When the titanium tin oxide Ti<sub>2</sub>SnO<sub>6</sub> in P-31m, #162 is calculated with DFT (r2SCAN), the lattice thermal conductivity along the a axis at 300 K from the Boltzmann transport equation with r2SCAN is 8.29 W/m·K, the κ<sub>L</sub> along b at 300 K (r2SCAN, phonon BTE) is 8.29 W/m·K, the phonon thermal conductivity along the c axis at 300 K from r2SCAN Boltzmann transport calculations is 7.93 W/m·K, the κ-weighted median phonon MFP (r2SCAN, BTE, 300 K) is 74.2 nm, the isotope-pure κ<sub>ph</sub> at T = 300 K, averaged over directions (BTE, r2SCAN) is 8.23 W/m·K and the Γ<sub>4ph</sub>/Γ<sub>total</sub> of heat-carrying phonons at 300 K (r2SCAN, BTE) is 12.0 %.

When Y<sub>3</sub>Te<sub>2</sub>S<sub>2</sub> in C2/m, #12 is calculated with r2SCAN+rVV10, the magnetic moment per atom is 0.00 μB/atom.

When BiInO4 in Cmmm is calculated with r2SCAN+rVV10, for the best-conducting or the mean polarisation, the threshold energy for interband transitions to give ε″ = 1 (most conductive or averaged polarisation) is 0.77 eV.

We ran r2SCAN+U on the copper magnesium iron oxide Cu<sub>3</sub>MgFe<sub>2</sub>O<sub>8</sub> in C2/m, #12 (temperature: 300) (remark: without scattering by electrons or spins) and found that its lattice thermal conductivity along the most conductive direction at 300 K (BTE, r2SCAN+U) is 19.06 W/m·K, its directionally averaged isotopically pure lattice thermal conductivity κ<sub>lat</sub> at 300 K from the Boltzmann transport equation with r²SCAN+U is 17.01 W/m·K, its lattice thermal conductivity along the a axis at 300 K from the Boltzmann transport equation with r2SCAN+U is 17.83 W/m·K, its κ<sub>lat</sub>,b (300 K, BTE, r²SCAN+U) is 19.06 W/m·K and its κ<sub>L</sub> along c at 300 K (r2SCAN+U, phonon BTE) is 13.70 W/m·K.

When TaGa in Cmcm is calculated with r2SCAN, from the Fermi surface, the average Drude plasma frequency is 3.37 eV.

We ran DFT (r2SCAN) on Ba<sub>5</sub>SbI<sub>4</sub> in I4/m, #87 and found that its bulk modulus K is 26 GPa.

We ran DFT (r2SCAN) on the barium molybdenum oxide Ba<sub>3</sub>MoO<sub>6</sub> in Fm-3m, #225 and found that its cell volume per atom is 17.2 Å³/atom.

When SrAl4O7 in Pnma (temperature: 300) is calculated with Boltzmann equation in the hybrid HSE06, the average phonon broadening relative to mode frequency at 300 K from the BTE with the HSE06 hybrid functional is 2.25 % and the coherence (tunnelling) conductivity normalised to total κ<sub>L</sub> at 300 K (HSE06 + BTE) is 22.91 %.

When a (100)-oriented surface of lithium niobium oxide Li<sub>4</sub>Nb<sub>2</sub>O<sub>5</sub> in Cmmm, #65 is calculated with DFT (r2SCAN), the surface formation energy is 0.82 J/m2.

When Cu<sub>3</sub>TaTe<sub>2</sub>Se<sub>2</sub> in Cmm2, #35 is calculated with Boltzmann equation in r2SCAN, the relative coherence contribution to the lattice thermal conductivity at 300 K (BTE, r2SCAN) is 1.18 %, the κ<sub>L</sub> anisotropy (max/min) at 300 K from the r²SCAN phonon BTE is 1.10, the minimum principal component of κ<sub>ph</sub>(300 K) from the BTE at the r²SCAN level is 3.97 W/m·K, the mean relative phonon linewidth at 300 K (r2SCAN) is 1.6 % and the κ<sub>l</sub>,avg (300 K, phonon BTE, r2SCAN) is 4.18 W/m·K.

When the (212) α-Nb<sub>2</sub>C surface in Pnma, #62 is calculated with DFT (r2SCAN), the work function Φ is 3.64 eV.

We ran DFT (r2SCAN) on the potassium strontium cadmium antimonide K<sub>2</sub>SrCdSb<sub>2</sub> in Pmc2<sub>1</sub>, #26 and found that its magnetic moment per atom is 0.00 μB/atom.